r²SCAN+rVV10 gives BaSbF5 [Pbcm] a density of 4.95 g/cm³, an energy above competing phases of -67 meV/atom and a cohesive energy of 4.66 eV/atom.

MPB, on r²SCAN with the gap of HSE06 gives BiB3O6 [Pna21, #33] a shortest wavelength at which a waveguide's dispersion is anomalous of 601 nm.

r²SCAN gives tetragonal Mo2B(332) a work function of 4.50 eV.

r²SCAN predicts that CdAlSiAs3 [P21, #4] has a density of 4.59 g/cm³, an energy above competing phases of 16 meV/atom and a cohesive energy of 3.32 eV/atom.